Calculated properties

Within revPBE, Er (P63/mmc) (remark: 4f moments left out) is found to have a site-resolved spin magnetic moment of Er of 0.00 μB. In experiments on it, the ordered moment is 9 μB (hcp, for Er, neutron diffraction).